r2SCAN predicts that the Nb-Co-Au compound Nb$_3$Co$_2$Au$_3$ (P4mm) has a shear modulus of 60 GPa and a Young's modulus of 162 GPa.

r2SCAN+U+rVV10 predicts that kusachiite (CuBi$_2$O$_4$) has a shear modulus of 29 GPa and a Young's modulus of 76 GPa.

r2SCAN gives NiSn2 (Cmce) a shear modulus of 41 GPa and a Young's modulus of 106 GPa.

r2SCAN+U predicts that Ni$_2$K$_2$C$_6$O$_{15}$ (R$\bar{3}$c) has a shear modulus of 12 GPa and a Young's modulus of 32 GPa.

r2SCAN predicts that Hf$_2$InSc$_6$As$_3$S$_9$ (P$\bar{3}$m1) has a shear modulus of 20 GPa and a Young's modulus of 49 GPa.

r2SCAN+rVV10 gives Ba$_4$Bi$_2$Te (barium bismuth telluride) (I$\bar{4}$2d) a shear modulus of 18 GPa and a Young's modulus of 45 GPa.

r2SCAN+rVV10 gives SnICl (Pca2$_1$) a shear modulus of 9 GPa and a Young's modulus of 22 GPa.

r2SCAN+rVV10 gives LaPaC$_2$ (lanthanum protactinium carbide) (R$\bar{3}$m) a shear modulus of 60 GPa and a Young's modulus of 157 GPa.

r2SCAN predicts that Zn$_3$SeS$_2$ (Imm2) has a shear modulus of 34 GPa and a Young's modulus of 88 GPa.

r2SCAN gives AgLa$_2$PO$_2$ (P6$_3$/mmc) a shear modulus of 49 GPa and a Young's modulus of 128 GPa.

r2SCAN+U gives uvarovite garnet Cr$_2$Ca$_3$Si$_3$O$_{12}$ a shear modulus of 96 GPa and a Young's modulus of 239 GPa. Experiment gives it a shear modulus of 92 GPa (uvarovite garnet).

PBEsol gives Ta$_2$Si (tantalum silicide) (I4/mcm) a shear modulus of 120 GPa and a Young's modulus of 306 GPa.